Computed values

monoclinic YFeOSe<sub>2</sub> (space group C2/m, monoclinic) / HISS (remark: doubtful: the cell isn't fully relaxed) / atomic volume 17 Å³ per atom
tetragonal Ta<sub>4</sub>Nb<sub>2</sub>Mo<sub>5</sub>W (space group I4/mmm, tetragonal) / r2SCAN+SOC (remark: doubtful: it includes the strain energy of another functional's geometry) / ΔH<sub>mix</sub> relative to Ta<sub>2</sub>NbMo<sub>3</sub> (P4/mmm) and Ta<sub>2</sub>NbW<sub>3</sub> (P4/mmm) 0.285 meV atom⁻¹
tetragonal MoWO<sub>4</sub> (space group P4/mmm, tetragonal) / PBEsol / total magnetic moment per atom 0.7 μB/atom
TiNbGeC (space group P63mc) / SG4 / ΔE<sub>f</sub> -0.8 eV/atom